DFT results

When an interstitial silver atom (Ag_i) in α-Al2O3 (R-3c, no. 167) (overall spin moment 2 μB when the defect charge is +3, 1 μB when it is +2) is calculated with r2SCAN (remark: the same atoms are lower as another defect; such energies were too low in their lab check), the vertical photoluminescence energy for electron capture at charge +3 is 5.53 eV and the vertical optical transition energy for hole ionization at q = +3 is 1.62 eV.
When arsenic incorporated on the silicon sublattice adjacent to boron incorporated on the carbon sublattice (AsSi–BC) in 4H-SiC (on the quasi-cubic site of C and the quasi-cubic site of Si, net spin 1 μB at charge +1 and 0 μB at charge 0) is calculated with HSE06 (remark: such energies were too low in their lab check), the vertical photoluminescence energy for electron capture at charge +1 is 2.69 eV and the vertical optical transition energy for hole ionization at q = +1 is 0.45 eV.